First-principles data

Crystal & Case & Theory & Remark & Coverage-induced shift of the transition-state energy from its clean-surface value, both relative to the gas phase [eV] \\
\hline
the reaction SiH4* + Cl* → SiH3* + HCl* on Si-terminated CoSi2(111) precovered with 9.9 Cl per nm² & 1.12 nm² cell & optB88-vdW//rev-vdW-DF2 & the same calculation in rev-vdW-DF2 missed its lab check on clean surfaces' barriers; the layer has a lower arrangement that the search missed; the barrier may be too high, as the path starts above the reactants' lowest state; the surface itself rearranges; the layer rearranges into a higher form than its reference, and a lower one may exist; may include a further rebuilding of the surface; the clean surface's value is doubtful & 2.70 \\